RPBE on rescaled PBEsol geometries predicts that brittle cleavage along a (0001) sheet of Fe solutes occupying Co lattice sites in cobalt in P63/mmc, #194 (iron sheet concentration 4.78/nm², equivalent to 1 in every 4 primitive planar cells, neutral supercell, split at an interlayer distance of 1.98 Å) (remark: not checked against measurements) has a change in the rigid work of separation per Fe atom (from the pure crystal's) of -0.02 eV, a peak traction (in rigid separation, estimated at PBEsol's peak opening) of 28.7 GPa and a relative change in the peak traction (from the pure crystal's, estimated at PBEsol's peak opening) of -0.7 %.